{"compound": "UHg2", "space_group": "P6/mmm", "method": "r2SCAN meta-GGA", "ρλ along the worst axis [×10⁻¹⁶ Ω m²]": 37.5}
{"compound": "ZrTiCSe", "space_group": "P63mc", "method": "r2SCAN meta-GGA", "C11 [GPa]": 293, "C12 [GPa]": 90.1, "C13 [GPa]": 95.2, "C33 [GPa]": 319, "C44 [GPa]": 132}
{"compound": "Nb2Co2Pd", "space_group": "P4/mbm", "method": "r2SCAN meta-GGA", "imaginary part of the interband dielectric function at 3 eV": 29, "imaginary part of the interband dielectric function at 5 eV": 12}
{"compound": "Pt2VS6", "space_group": "P-1", "method": "r2SCAN+rVV10", "magnitude of the V spin magnetic moment with spin-orbit coupling [Bohr magnetons]": 1.03, "spin contribution to the total magnetic moment with SOC [μB per formula unit]": 1.00}